Calculated properties

formula	symmetry	case	functional	theoretical E_g [eV]
MgAuSb	#186	-	HSE03	0.0
Li2PbCrO4	#121	-	AM05+U	0.5
SrCa3MgIn3	#160	R3m configuration, 50% heteroatomic pairs	WC	0.0
KInBiH	#156	-	DFT-LDA	0.3
Bi2SbTe3	P-3m1	-4.5% uniaxial strain along [0001]	HSEsol	0.0
NaAgMnTe2	#8	-	N12-SX	1.6
AgCu2MnSe4	#39	-	HSE06 hybrid DFT	0.0
InGaSeTe	#187	-	HSE06+D3(BJ)	0.6